{"compound": "SrHI", "space_group": "P4/nmm", "method": "r2SCAN+U, at the excited state's structure", "energy separation from the Eu²⁺ 5d level up to the CBM [eV]": 0.91}
{"compound": "BaCaSiSeS3", "space_group": "Pnma", "method": "r2SCAN+U, at the excited state's structure", "energy separation from the Eu²⁺ 5d level up to the CBM [eV]": 0.55}
{"compound": "KBBr₄", "space_group": "P4/nbm, No. 125", "method": "r2SCAN+U ΔSCF", "energy separation from the Eu²⁺ 5d level up to the CBM [eV]": 1.32}